* gaseous Pd(PF3), name: (trifluorophosphine)palladium: ωB97M-V//ωB97X-D3(BJ) Pd 5s share of the extra electron's orbital in the relaxed anion 52 %, P 3s share of the extra electron's orbital in the relaxed anion 7 %, share of the extra electron's orbital in the relaxed anion that lies outside the free atoms' occupied shells 37 %, root-mean-square radius of the extra electron's orbital in the relaxed anion 2.6 Å